Simulation summary

formula  symmetry  case  method  remark  average bond length change upon relaxation from the ideal cut [%]  maximum internuclear distance across the wire [Å]
IrSi  Pnma, no. 62  free-standing 1.05 nm diameter [010] nanowire, 20 atoms per unit cell, composition Ir10Si10  r2SCAN  magnetic here, unlike the bulk, perhaps spuriously  -1.2  9.2